Calculated properties

| crystal | case | functional | remark | isotropic As-75 hyperfine coupling of the atom with the most spin (charge state +1) [MHz] |
|---|---|---|---|---|
| As_Ga near the Al₂O₃/In₀.₅Ga₀.₅As(110) interface | 5.0 Å into the In0.5Ga0.5As from interface 2, the lower (110) face of In0.5Ga0.5As against Al2O3, at a site bonded to 4 As | HSE06 | one site in one model; this method missed its lab check | 274.2 |